Task: estimate the HSE06 result for Mg2O8SrV2 (R3m, No. 160) (remark: doubtful: the cell and its end members may not have kept one structure).
Answer: alloy formation enthalpy from the R-3m parent compounds Sr3V2O8 and Mg3V2O8 129.3 meV atom⁻¹